r2SCAN+rVV10 run on Ti2TeS3 [Pm] finished: electric field gradient Vzz at Te = 25.3 ×10²¹ V/m², electric field gradient asymmetry η at the tellurium nucleus = 0.54
r²SCAN run on LaScCu2 [P4/mmm] finished: electric field gradient Vzz at La = -17.1 ×10²¹ V/m², electric field gradient asymmetry η at the lanthanum nucleus = 0.00, size of the La NMR quadrupolar coupling CQ = 85.3 MHz, highest-frequency La NQR line = 18.3 MHz, electric field gradient Vzz at Sc = 2.53 ×10²¹ V/m², electric field gradient asymmetry η at the scandium nucleus = 0.00
r2SCAN+rVV10 run on tetragonal BrKORb₂ [No. 123] finished: electric field gradient Vzz at Br = -1.47 ×10²¹ V/m², electric field gradient asymmetry η at the bromine nucleus = 0.00, size of the Br NMR quadrupolar coupling CQ = 11.0 MHz, highest-frequency Br NQR line = 5.48 MHz
r2SCAN+rVV10 run on orthorhombic Ag₃Ba₃InTe₆ [No. 36] finished: electric field gradient Vzz at In = -2.71 ×10²¹ V/m², electric field gradient asymmetry η at the indium nucleus = 0.80, size of the In NMR quadrupolar coupling CQ = 50.6 MHz, highest-frequency In NQR line = 7.98 MHz
r²SCAN run on CaPdAuGa2 [P4/nmm] finished: electric field gradient Vzz at Ca = 0.97 ×10²¹ V/m², electric field gradient asymmetry η at the calcium nucleus = 0.00, size of the Ca NMR quadrupolar coupling CQ = 0.961 MHz, highest-frequency Ca NQR line = 0.206 MHz, electric field gradient Vzz at Pd = 2.89 ×10²¹ V/m², electric field gradient asymmetry η at the palladium nucleus = 0.00
r²SCAN run on orthorhombic Ba₂IrN₂Rh [No. 47] finished: electric field gradient Vzz at Ba = -16.1 ×10²¹ V/m², electric field gradient asymmetry η at the barium nucleus = 0.03, size of the Ba NMR quadrupolar coupling CQ = 91.7 MHz, highest-frequency Ba NQR line = 45.9 MHz, electric field gradient Vzz at Rh = -16.9 ×10²¹ V/m², electric field gradient asymmetry η at the rhodium nucleus = 0.23
r²SCAN run on double perovskite Ba₂ILiO₆ finished: electric field gradient Vzz at Li = 0.00 ×10²¹ V/m², electric field gradient Vzz at Ba = 0.00 ×10²¹ V/m², electric field gradient Vzz at I = 0.00 ×10²¹ V/m², electric field gradient Vzz at O = 13.9 ×10²¹ V/m², electric field gradient asymmetry η at the oxygen nucleus = 0.00, size of the O NMR quadrupolar coupling CQ = 8.60 MHz
r2SCAN+rVV10 run on orthorhombic AsInY₂ [No. 63] finished: electric field gradient Vzz at In = -5.11 ×10²¹ V/m², electric field gradient asymmetry η at the indium nucleus = 0.47, size of the In NMR quadrupolar coupling CQ = 95.5 MHz, highest-frequency In NQR line = 15.6 MHz, electric field gradient Vzz at As = -6.33 ×10²¹ V/m², electric field gradient asymmetry η at the arsenic nucleus = 0.02
r²SCAN run on tetragonal C₂Sb₃Sc₆ [No. 139] finished: electric field gradient Vzz at C = -0.19 ×10²¹ V/m², electric field gradient asymmetry η at the carbon nucleus = 0.00
r²SCAN run on orthorhombic CaIrMg₂ [No. 62] finished: electric field gradient Vzz at Ca = 3.73 ×10²¹ V/m², electric field gradient asymmetry η at the calcium nucleus = 0.89, size of the Ca NMR quadrupolar coupling CQ = 3.68 MHz, highest-frequency Ca NQR line = 0.721 MHz, electric field gradient Vzz at Mg = 2.42 ×10²¹ V/m², electric field gradient asymmetry η at the magnesium nucleus = 0.74
r²SCAN run on Zn3Al2S6 [R3] finished: electric field gradient Vzz at Zn = -4.16 ×10²¹ V/m², electric field gradient asymmetry η at the zinc nucleus = 0.46, size of the Zn NMR quadrupolar coupling CQ = 12.3 MHz, highest-frequency Zn NQR line = 3.54 MHz
r²SCAN run on ZrAg2Au [I-4m2] finished: electric field gradient Vzz at Zr = 3.50 ×10²¹ V/m², electric field gradient asymmetry η at the zirconium nucleus = 0.00, size of the Zr NMR quadrupolar coupling CQ = 14.9 MHz, highest-frequency Zr NQR line = 4.47 MHz
r2SCAN+U+rVV10 run on Tl2VBr5 [Cmcm] finished: electric field gradient Vzz at Tl = 5.82 ×10²¹ V/m², electric field gradient asymmetry η at the thallium nucleus = 0.33, electric field gradient Vzz at V = -5.85 ×10²¹ V/m², electric field gradient asymmetry η at the vanadium nucleus = 0.35, size of the V NMR quadrupolar coupling CQ = 7.35 MHz, highest-frequency V NQR line = 1.56 MHz
r²SCAN run on stannite-type Cu₂FeGeS₄ finished: electric field gradient Vzz at Ge = 0.58 ×10²¹ V/m², electric field gradient asymmetry η at the germanium nucleus = 0.12, size of the Ge NMR quadrupolar coupling CQ = 2.73 MHz, highest-frequency Ge NQR line = 0.455 MHz, electric field gradient Vzz at S = 12.2 ×10²¹ V/m², electric field gradient asymmetry η at the sulfur nucleus = 0.04
r2SCAN+rVV10 run on tetragonal Br₄I₂K₂Pt [No. 139] finished: electric field gradient Vzz at K = 0.30 ×10²¹ V/m², electric field gradient asymmetry η at the potassium nucleus = 0.00, size of the K NMR quadrupolar coupling CQ = 0.433 MHz, highest-frequency K NQR line = 0.217 MHz, electric field gradient Vzz at I = 79.3 ×10²¹ V/m², electric field gradient asymmetry η at the iodine nucleus = 0.00
r2SCAN+rVV10 run on triclinic C₄₀H₂₄N₂Ni₂O₁₀ [No. 2] finished: electric field gradient Vzz at N = -6.24 ×10²¹ V/m², electric field gradient asymmetry η at the nitrogen nucleus = 0.20, size of the N NMR quadrupolar coupling CQ = 3.08 MHz, highest-frequency N NQR line = 2.47 MHz, electric field gradient Vzz at Ni = 7.10 ×10²¹ V/m², electric field gradient asymmetry η at the nickel nucleus = 0.13
r2SCAN+rVV10 run on monoclinic C₅H₇FO₄ [No. 14] finished: electric field gradient Vzz at F = 29.4 ×10²¹ V/m², electric field gradient asymmetry η at the fluorine nucleus = 0.00
r²SCAN run on orthorhombic Ca₅Pd [No. 51] finished: electric field gradient Vzz at Pd = -3.54 ×10²¹ V/m², electric field gradient asymmetry η at the palladium nucleus = 0.91, size of the Pd NMR quadrupolar coupling CQ = 56.4 MHz, highest-frequency Pd NQR line = 15.1 MHz
r²SCAN run on tetragonal Ag₂Pd₅Sb [No. 139] finished: electric field gradient Vzz at Ag = 0.46 ×10²¹ V/m², electric field gradient asymmetry η at the silver nucleus = 0.00, electric field gradient Vzz at Sb = -4.59 ×10²¹ V/m², electric field gradient asymmetry η at the antimony nucleus = 0.00, size of the Sb NMR quadrupolar coupling CQ = 60.2 MHz, highest-frequency Sb NQR line = 18.1 MHz
r2SCAN+U run on tetragonal CaO₉V₄ [No. 85] finished: electric field gradient Vzz at Ca = 1.85 ×10²¹ V/m², electric field gradient asymmetry η at the calcium nucleus = 0.00, size of the Ca NMR quadrupolar coupling CQ = 1.83 MHz, highest-frequency Ca NQR line = 0.392 MHz, electric field gradient Vzz at V = 6.92 ×10²¹ V/m², electric field gradient asymmetry η at the vanadium nucleus = 0.57
r²SCAN run on NH4Ho(SO4)2·H2O [P21/c] finished: electric field gradient Vzz at N = -0.94 ×10²¹ V/m², electric field gradient asymmetry η at the nitrogen nucleus = 0.59, size of the N NMR quadrupolar coupling CQ = 0.465 MHz, highest-frequency N NQR line = 0.418 MHz
r2SCAN+rVV10 run on Cs3NaAg2As2 [Pm] finished: electric field gradient Vzz at Na = 1.23 ×10²¹ V/m², electric field gradient asymmetry η at the sodium nucleus = 0.47, size of the Na NMR quadrupolar coupling CQ = 3.10 MHz, highest-frequency Na NQR line = 1.61 MHz, electric field gradient Vzz at Ag = -20.6 ×10²¹ V/m², electric field gradient asymmetry η at the silver nucleus = 0.21
r²SCAN run on MgRhAs [P-62m] finished: electric field gradient Vzz at Mg = 0.32 ×10²¹ V/m², electric field gradient asymmetry η at the magnesium nucleus = 0.15, size of the Mg NMR quadrupolar coupling CQ = 1.55 MHz, highest-frequency Mg NQR line = 0.463 MHz, electric field gradient Vzz at Rh = -2.38 ×10²¹ V/m², electric field gradient asymmetry η at the rhodium nucleus = 0.46
r2SCAN+rVV10 run on Sn2SbTe [I41/amd] finished: electric field gradient Vzz at Sn = -8.03 ×10²¹ V/m², electric field gradient asymmetry η at the tin nucleus = 0.77, electric field gradient Vzz at Sb = -9.54 ×10²¹ V/m², electric field gradient asymmetry η at the antimony nucleus = 0.00, size of the Sb NMR quadrupolar coupling CQ = 125 MHz, highest-frequency Sb NQR line = 37.6 MHz